Calculated properties

PtZrSnSe₆ (P312); DFT-HSE06; computed smallest direct gap 1.587 eV
FeBi₂F₈ (C2/m); DFT (LDA); largest spin moment on one atom 3.608 μB
Ta₂O₅ (P1̄), lattice fixed to that of V₂O₅; HSE06+D3(BJ) (remark: doubtful); electron effective mass 1.65 electron masses
BaSr₃Mg₄Bi₄S₂ (Amm2); DFT-PBEsol; formation energy -1.0 eV per atom